First-principles data

Calculations on a Zn atom (bonded to 4 O; 3.83 Å from the defect) at an O vacancy (charge +2; the missing O was bonded to 1 Ga and 2 Zn; nearest metals Zn at 2.2 Å, Zn at 2.3 Å, Ga at 2.7 Å, Ga at 3.1 Å and Zn at 3.3 Å) in amorphous ternary oxide containing gallium and zinc in a mole ratio of 1 to 5 with r2SCAN meta-GGA (remark: not checked against measurements; a learned potential made the glass; includes a lasting rearrangement of the glass; without the cell's charged background, about 0.2 eV higher per unit of positive charge; with the core hole its sign may differ) yield an initial-state Zn 1s binding energy relative to the average for zinc in the defect-free film of -0.11 eV and a change in the atom's initial-state Zn 1s binding energy on introducing the defect of -0.08 eV.